Calculated properties

detailed balance with unit sticking on r2SCAN+rVV10//rev-vdW-DF2 gives Al(CH3CH(CH2)CH3)2Cp adsorbed on Al-terminated θ-CuAl2(001) (remark: the same calculation in rev-vdW-DF2 missed its lab check on binding energies) a log10(kd/s⁻¹) for desorption at 200 °C of 5.7, a log10(kd/s⁻¹) for desorption at 300 °C of 8.1 and a log10(kd/s⁻¹) for desorption at 400 °C of 9.8.

HSE06 + a hydrogenic model with r2SCAN's band mass gives Y replacing Mo in rhombohedral molybdenum disulfide (remark: the carriers may be the host's own; not checked against measurements) a (0/−) CTL above the VBM of 0.08 eV and a (0/−) CTL below the CBM of 1.25 eV.

rev-vdW-DF2 on r2SCAN+rVV10 geometries gives the reaction Si-C + HF → Si-F + H-C of one molecule with one Si-C bond in SiCO glass without hydrogen (carbon content 9 at.%, represented by Si₄₂C₁₀O₆₄) (at one 1.98 Å bond picked for a low product, with the attacked Si bonded to 3 O and 1 C, and the leaving C to 4 Si at angles of 108°, 108° and 120° to the bond) (remark: not checked against measurements; the glass is a bond-switching model) a pre-reaction complex (PRC) formation energy from the free gas molecule and the empty glass host of -0.53 eV.

harmonic transition-state theory on optB88-vdW//rev-vdW-DF2 gives the reaction Mo((CH3)3CN)2(NH2)* → Mo((CH3)3CN)2(NH)* + H* on Mo/N-terminated β-Mo2N(001) (remark: the same calculation in rev-vdW-DF2 missed its lab check on barriers; the program warned about an electronic state) a log10 of the forward rate coefficient in s⁻¹ at 200 °C of 3.3, a log10 of the forward rate coefficient in s⁻¹ at 300 °C of 5.2, a log10 of the forward rate coefficient in s⁻¹ at 400 °C of 6.5 and a log10 of the reverse rate constant in s⁻¹ at 300 °C, per site at unit coverages of 3.2.

r2SCAN+rVV10//rev-vdW-DF2 predicts that the reaction SiBr3* → SiBr2* + Br* on Si-terminated C49-TiSi2(021) (axes a < c < b) (remark: the same calculation in rev-vdW-DF2 missed its lab check; the saddle is mainly another motion than the bond's breaking) has an activation energy from the adsorbed reactant of 0.45 eV.

r2SCAN+rVV10 predicts that hydroxylated wurtzite ZnO(0001) (5.6 bridging OH per nm²) with adsorbed NH₂ (non-dissociative adsorption, θ = 0.92 nm⁻²) (remark: the gap nearly closes, so it's sensitive to the cell and method; the slab has an unscreened polarization field) has a min. d(N–Zn), adsorbate N to surface Zn of 2.06 Å and a maximum change in N–H bond length upon adsorption of -0.007 Å.

RPBE//rev-vdW-DF2 gives the reaction H2* → 2 H* on Mo(110) precovered with 1.1 PhEt per nm² (1.75 nm² cell, PhEt: ethylbenzene) a reverse Ea relative to isolated adsorbed products of 1.06 eV and an ETS relative to the gas-phase reactant of -0.11 eV.

PBE0-D3(BJ)//ωB97X-D3(BJ) gives the gas-phase electron-impact dissociative ionization SnF₃Cl + e⁻ → Cl⁺ + SnF₃ + 2e⁻ (remark: not checked against measurements) a thermochemical onset at 0 K of 16.46 eV.

r2SCAN+rVV10 predicts that a surface Ge atom (bonded to H and 2 Ge, and to Cl of the adsorbate; level with the adsorbate-free surface's top heavy atom) beside reacted Cl2 (split into Cl (on Ge) and Cl (on Si)) on H-terminated Si₀.₅Ge₀.₅(100)-(2×1) (one H per dimer atom) (areal coverage of 0.82 per square nanometer) (remark: one random arrangement of the alloy; other products may be lower) has a d(Ge–H) of 1.54 Å, a length of the Ge–Ge bond of 2.44 Å and a d(Ge–Cl_ads) of 2.18 Å.

HSE06-D3(BJ) on r2SCAN+rVV10 geometries gives a 4-layer stack of H-MoTe2 in AbA CaC AbA BcB stacking (sites lettered from the bottom, anions in capitals) (remark: not checked against measurements) a potential step ΔV (upper minus lower vacuum) of -53.3 mV and a 2D sheet polarization normal to the plane (positive toward the top) of -0.472 pC/m.

PBE0-D3(BJ)//ωB97X-D3(BJ) gives gaseous Nb(NtBu)(OH)2 (name: (tert-butylimido)dihydroxoniobium) (remark: not checked against measurements) a vertical ionization energy of 7.12 eV, an adiabatic ionization energy (AIE) of 6.69 eV, a vertical first electron affinity of 0.47 eV, an adiabatic electron affinity (AEA) of 0.62 eV and an anion vertical electron detachment energy (VEDE) of 0.66 eV.

PBE0-D3(BJ)/SMD//B3LYP-D4 gives ethylenediamine-mediated aqueous Si–N bond hydrolysis in the SiF₃-NHSiH₃ cluster model of SiN_x (microsolvated by 3 extra waters, 1 mol/L etchant, associative route) (remark: this method missed its lab check; no saddle was found, so a constrained structure stands in for it; in ωB97M-V/SMD it lies below a neighboring minimum, so is no barrier from that side) a relative Gibbs energy of TS1 (Si-O formation, 25 °C, separated reactants taken as zero) of 21.6 kJ mol⁻¹.

GGA-PBEsol predicts that germanium (Fd3̄m) (uniaxial tension along [111] superimposed on a constant hydrostatic tensile stress of 2 GPa, other stress components relaxed, stress and strain relative to the hydrostatic state) has a true tensile stress at 15% strain of 11.4 GPa, a true tensile stress at 17.5% strain of 11.6 GPa and a true tensile stress at 20% strain of 11.2 GPa.

PBE0-D3(BJ) on r2SCAN+rVV10 geometries predicts that one He atom in organosilicate glass (SiCOH) with 25% of the bridging O atoms replaced by CH₂ (Si₃₂C₁₆O₄₈H₃₂ supercell) (at one supercell's bottleneck, ringed by 7 Si, 1 C and 6 O atoms and centred 2.03 Å from the nearest atom of the empty host, with a closest He–O contact of 2.25 Å) (remark: not checked against measurements; the glass is a bond-switching model) has a permeation barrier (highest point on the lowest-barrier path through the glass, relative to the free gas) of 0.32 eV and a migration energy Em (deepest site to the peak of the lowest-barrier path across the glass) of 0.37 eV.

ωB97M(2)//PBE0-D3(BJ) predicts that the gas-phase reaction Zr(MeCp)2Me(OMe) + NH3 → Zr(MeCp)2(NH2)(OMe) + CH4 (remark: not checked against measurements) has a reaction enthalpy at 298 K of -89.8 kJ mol⁻¹.

r²SCAN gives an O atom (bonded to 3 In; 1.99 Å from the defect) at interstitial H (charge +1; as a hydroxyl; nearest metals In at 2.7 Å, In at 2.8 Å, In at 3.1 Å, In at 3.2 Å and In at 3.2 Å) in amorphous In₂O₃ (a-In₂O₃) (remark: not checked against measurements; a learned potential made the glass; includes a lasting rearrangement of the glass; without the cell's charged background, about 0.2 eV higher per unit of positive charge; with the core hole its sign may differ) an initial-state contribution to the O 1s binding energy shift from the average over O atoms in the defect-free film of 0.00 eV and an initial-state O 1s core-level binding energy shift relative to the same atom in the defect-free structure of 0.41 eV.